Calculated properties

Q: What does ωB97M-V//ωB97X-D3(BJ) give for the gas-phase dissociative ionization e⁻ + SiCl2(NMe3) → SiCl(NMe3) + Cl⁺ + 2 e⁻ (remark: not checked against measurements)?
A: The thermochemical onset at 0 K is 17.55 eV.

Q: What does r²SCAN give for a free-standing 0.49 nm diameter [111] nanowire of Ta (Im-3m) (3 atoms per repeat) (remark: magnetic here, unlike the bulk, perhaps spuriously; functionals differ widely on its moments; another spin state competes)?
A: The electronic density of states at the Fermi energy, N(EF) is 1.22 states/(eV atom).

Q: What does RPBE//rev-vdW-DF2 give for the reaction Ir(C2H4)2(acac)(g) + 16 H2O(g) → Ir(s) + 9 CO2(g) + 47/2 H2(g) (acac: acetylacetonate) (remark: this method missed its lab check, putting depositions too far uphill)?
A: The reaction energy (electronic) is 6.50 eV, the free energy change of the reaction at 200 °C, 1 bar of each gas is -5.76 eV, the free energy change of the reaction at 300 °C, 1 bar of each gas is -7.44 eV and the free energy change of the reaction at 400 °C, 1 bar of each gas is -9.18 eV.

Q: What does scalar-relativistic ωB97M-V give for an isolated system of one neutral argon atom and one neutral zirconium atom (lowest electronic state found, classical scattering by the repulsive part of the potential, by centre-of-mass energy) (remark: not checked against measurements)?
A: The σMT(E = 100 eV) is 4.28 Å², the σMT(E = 300 eV) is 2.51 Å², the σMT(E = 1000 eV) is 1.24 Å² and the σMT(E = 3000 eV) is 0.591 Å².

Task: estimate the r²SCAN-D4//ωB97X-D3(BJ) result for the gas-phase dissociative electron attachment e⁻ + HfCl2(OMe) → HfCl2⁻ + OCH3 (remark: not checked against measurements).
Answer: thermochemical onset at 0 K 4.07 eV

Q: What does scalar-relativistic Hartree-Fock give for an isolated system of one neutral silver atom and one neutral thallium atom (lowest electronic state found, classical scattering by the repulsive part of the potential, by centre-of-mass energy) (remark: not checked against measurements)?
A: The σMT(E = 100 eV) is 5.87 Å², the σMT(E = 300 eV) is 3.83 Å², the σMT(E = 1000 eV) is 2.19 Å² and the σMT(E = 3000 eV) is 1.23 Å².

Task: estimate the LAK + Landauer transport result for the two-terminal structure with hcp Ru(0001) leads joined by a B1-phase TaC(001) film of 4 atomic planes (listed from the bottom up, matched at 5:3:5 surface cells, strained by up to 2.5%, each crystal's close-packed rows turned from the last one's by 14° then 14°) (remark: the same calculation in r2SCAN missed its lab check on sharp joins of pure metals; an idealized interface; a lower structure may exist).
Answer: specific resistance (resistance × area) 1.69 fΩ m², mean probability of electron backscattering at the interface 74.5 % and G/A (Landauer) 0.4406 ×10¹⁵ S/m²

Task: estimate the ωB97M-V//ωB97X-D3(BJ) result for the gas-phase dissociation H2S2⁺ → HSS + H⁺ (parent molecule: disulfane) (remark: not checked against measurements).
Answer: E_diss at 0 K 7.59 eV

Task: estimate the r²SCAN result for a substitutional Ga impurity at the In site complexed with a substitutional N impurity at the O site in cubic diindium trioxide (charge -1, on the In site with 6 O at 2.18 Å) (remark: such values missed their lab check).
Answer: O 1s XPS binding energy shift from the pristine host (initial-state approximation, one atom 3.5 Å away from the defect center) -0.41 eV and O 1s XPS binding energy shift from the pristine host (initial-state approximation, one atom 3.7 Å away from the defect center) -0.58 eV

Q: What does r²SCAN+rVV10 give for the reaction [C2H3O2]* + Mo(cht)(CO)3 → [C2H3O2]Mo(cht)(CO)2* + CO (Mo(cht)(CO)3 = tricarbonyl(cycloheptatriene)molybdenum) at a full inhibitor layer of acetic acid (bound by AcOH → C2H3O2* + ½ H2; 7.4 per nm²), less one molecule per cell, on bare (110) face of tungsten (1.48 nm² cell) (remark: not checked against measurements; a lower path may exist; from a constrained structure, not a true saddle)?
A: The apparent barrier (transition state vs. separated reactants) is 1.82 eV and the reaction barrier from the adsorbed state is 2.36 eV.

Q: What does PBE0-D3(BJ)//ωB97X-D3(BJ) give for the gas-phase ion-pair formation e⁻ + OsF3 → OsF2⁺ + F⁻ + e⁻ (remark: not checked against measurements)?
A: The thermochemical onset at 0 K is 10.35 eV.

Task: estimate the DD-PBE0 on HSE06 geometries result for an oxygen–strontium divacancy in antiferrodistortive strontium titanium trioxide (charge +1, spin 1/2, on the O site with 4 Sr and 2 Ti at a mean 2.49 Å, about C1 symmetry, nucleus: Ti with 5 O at 1.76 to 1.93 Å, 1.93 Å from the atom with the most spin) (remark: this charge is never the stable one; some of the distortion may be the host's own).
Answer: ⁴⁷Ti Fermi contact term a_iso 5.24 MHz, axial component of the ⁴⁷Ti hyperfine tensor, (A∥ − a_iso)/2 -0.08 MHz, CQ(⁴⁷Ti) 54.1 MHz and Voronoi atomic spin population ρ -0.039 electrons